First-principles data

Crystal  Space group  System  Functional  Remark  Result
fluorite-type NiSi2  -  Na_Ni center, substituted fraction x = 1/8  PBEsol  -  mean density of states in a window of roughly ±0.4 eV centred on EF 0.291 states/eV per atom
rhombohedral Sn2Ni2Cu3Ag  R-3m  (11-20) facet, film thickness 10.7 Å  BEEF-vdW  doubtful: it includes the strain energy of another functional's geometry  γ_surf 0.92 J m⁻²
Sc3Pt4In  R-3m  -  r2SCAN+SOC  doubtful: it includes the strain energy of another functional's geometry  enthalpy of formation -1.15 eV/atom
monoclinic Zn9Mg2Sr  C2/m  neutral V_Zn center (site 1 of 3), 36-atom supercell, referenced to the pure elements  vdW-DF2  doubtful: it includes the strain energy of another functional's geometry  formation energy -0.04 eV
orthorhombic SiS2  -  Li_Si center, substituted fraction x = 1/12  rVV10  -  substitution energy 1.68 eV
VPt2SSe5  Cm  sheet, 1 layer  rVV10  doubtful  conduction band minimum below the vacuum level 5.02 eV
triclinic RuZr3Hf3S  P1  -  HSE06  doubtful: it includes the strain energy of another functional's geometry  enthalpy of formation -0.51 eV/atom
triclinic Pd13Rh2  P-1  -  HSE06  doubtful: it includes the strain energy of another functional's geometry  enthalpy of formation -0.06 eV/atom